{"compound": "Fe12SiGe3", "space_group": "Pm-3m", "method": "MS2", "largest atomic spin magnetic moment [Bohr magnetons]": 2.571}
{"compound": "fergusonite dysprosium niobate", "method": "HSE06", "largest atomic spin magnetic moment [Bohr magnetons]": 4.914}
{"compound": "CsYMnBr6", "space_group": "P312", "system": "(11-20) slab, thickness t = 10.5 Å", "method": "r²SCAN", "largest atomic spin magnetic moment [Bohr magnetons]": 4.602}
{"compound": "KPrTe2", "space_group": "R-3m", "system": "(11-20) slab, thickness t = 4.6 Å", "method": "HSE06+SOC", "largest atomic spin magnetic moment [Bohr magnetons]": 1.873, "largest absolute orbital contribution to an atom's magnetic moment [Bohr magnetons]": 1.410}
{"compound": "CuIn4AlO8", "space_group": "F-43m", "method": "HSE12", "largest atomic spin magnetic moment [Bohr magnetons]": 0.052}
{"compound": "Ir4CoAl5", "space_group": "P4/mmm", "system": "(110) slab, thickness t = 6.3 Å", "method": "BEEF-vdW", "remark": "doubtful", "largest atomic spin magnetic moment [Bohr magnetons]": 0.238}
{"compound": "InGaAl5P7", "space_group": "R3m", "system": "neutral V_{P} center (site 4 of 7), calculated in a cell of 42 atoms", "method": "r²SCAN+D3(BJ)-ATM", "largest atomic spin magnetic moment [Bohr magnetons]": 0.104}
{"compound": "FeB4O7", "space_group": "Cmcm", "method": "LDA+U", "largest atomic spin magnetic moment [Bohr magnetons]": 3.575}
{"compound": "La2GeI2", "space_group": "R-3m", "system": "As substituting for Ge, 1 in 7", "method": "DD-RSH-CAM", "largest atomic spin magnetic moment [Bohr magnetons]": 0.049}
{"compound": "BaSr2FeO5", "system": "(010) thin film, ~12 Å thick, indexed on the ordered crystal's axes, outermost O replaced by S", "method": "PBEsol", "largest atomic spin magnetic moment [Bohr magnetons]": 3.205}
{"compound": "Nb2MoVS8", "space_group": "Pmm2", "system": "As_{S} center (next to 1 Mo and 2 Nb), 6.25% As doping", "method": "HSE06+D3(BJ)", "largest atomic spin magnetic moment [Bohr magnetons]": 1.475}
{"compound": "Sr2CuP2O8", "space_group": "C2/m", "method": "PBEsol", "remark": "not the ground state", "largest atomic spin magnetic moment [Bohr magnetons]": 0.624}
{"compound": "LiSc2NbO6", "space_group": "R3", "system": "W_{Nb} center, 1 of 4 replaced", "method": "BEEF-vdW", "remark": "doubtful: differences from other cells or methods may come from unequal k-meshes, smearings or other settings", "largest atomic spin magnetic moment [Bohr magnetons]": 0.563}
{"compound": "Sb2Se2Te", "space_group": "R3m", "system": "Ni substituting for Sb (next to 3 Se and 3 Te), 1 in 14", "method": "rVV10", "largest atomic spin magnetic moment [Bohr magnetons]": 0.619}
{"compound": "americium dioxide", "space_group": "Fm-3m", "method": "HSE12s", "largest atomic spin magnetic moment [Bohr magnetons]": 5.004}
{"compound": "Na2CrF4", "space_group": "P21/c", "method": "N12", "largest atomic spin magnetic moment [Bohr magnetons]": 3.643}
{"compound": "Ba4PtO6", "space_group": "R-3c", "system": "In_{Pt} center, 1 of 4 replaced", "method": "r²SCAN+rVV10", "largest atomic spin magnetic moment [Bohr magnetons]": 0.122}
{"compound": "uranium oxytelluride", "space_group": "P4/nmm", "method": "PBEsol", "largest atomic spin magnetic moment [Bohr magnetons]": 1.659, "experiment": "ordered moment = 2 μB (PbFCl type, for U)"}
{"compound": "MoTlOI4", "space_group": "C2", "system": "isolated sheet, layer count 3", "method": "rVV10", "remark": "not the ground state", "largest atomic spin magnetic moment [Bohr magnetons]": 0.477}
{"compound": "paramontroseite vanadium dioxide", "method": "HISS", "largest atomic spin magnetic moment [Bohr magnetons]": 0.867}
{"compound": "AuCoO2", "space_group": "R-3m", "system": "(10-10) slab, thickness t = 8.3 Å", "method": "PBEsol", "largest atomic spin magnetic moment [Bohr magnetons]": 1.870}
{"compound": "La2MnNiO6", "space_group": "P21/c", "system": "(010) surface, 10.8 Å film", "method": "BEEF-vdW", "largest atomic spin magnetic moment [Bohr magnetons]": 2.827}
{"compound": "LaCrP2O8", "space_group": "P-3", "method": "WC", "largest atomic spin magnetic moment [Bohr magnetons]": 2.745}
{"compound": "Ta2VO6", "space_group": "P-31m", "system": "(11-20) slab, thickness t = 10.3 Å", "method": "LDA+U", "largest atomic spin magnetic moment [Bohr magnetons]": 2.664}